DFT results

a near-interface V_O–H defect in the m-HfO2(001)/a-SiO2 stack (0.6 Å into the a-SiO2 from interface 1) was studied in TASK (remark: one site in one model; its rebonding leaves an atom further out short of a bond; the same calculation in HSE06 missed its lab check), where its ε(+1/-1) − E_VBM (monoclinic HfO2) equals 4.54 eV.